Simulation summary

## hydroxylated α-cristobalite SiO2(101) (single silanols, 4.9 OH/nm²), band of the rock of CH3 bonded to Si (the lower in wavenumber of 2 such; one mode per cell) at the reacting site after the step O-H* + SiMe2(NMe2)2 → O-SiMe2(NMe2)* + HNMe2, cell covering 1.6 square nanometres
PBEsol results
remark: not checked against measurements; the product may have lower forms; rough, from few k-points
infrared intensity per cell, sum of the two in-plane polarizations: 21 km/mol

## Si(001)-2×1 with all other surface sites capped by H, band of the Ge-N stretch of NH2 bonded to Ge (mixed with the wag of NH2 bonded to Ge; the lower in wavenumber of 2 such; one mode per cell) at the reacting site after the step NH3(g) → NH2* + H* (at the two atoms of one dimer (bare Ge and bare Ge)), cell covering 2.4 square nanometres
r²SCAN+rVV10 results
remark: not checked against measurements; this method's intensities are noisy on Si and Ge, and weak ones by twofold or more; the product may have lower forms
IR intensity per cell with the field normal to the surface: 56 km/mol

## (0001)-oriented β-Si3N4 with 6.0 NH2 and 6.0 NH surface species per nm², band of the symmetric N-C stretch of CH3 bonded to N (mixed with the rock of CH3 bonded to N; one mode per cell) at the reacting site after the step N-H* + SiMe3(NMe2) → N-SiMe2(NMe2)* + CH4, cell covering 1.5 square nanometres
rev-vdW-DF2 results
remark: not checked against measurements; the product may have lower forms
IR intensity per cell with the field normal to the surface: 14 km/mol

## bare monoclinic HfO2(-111), band of the rock of CH3 bonded to Si (the highest in wavenumber of 3 such; 3 modes per cell) at the reacting site after the step SiMe3(NMe2) → SiMe3* + NMe2*, 1.3 nm² cell
r²SCAN+rVV10 results
remark: not checked against measurements; the product may have lower forms
IR intensity per cell with the field normal to the surface: 5.7 km/mol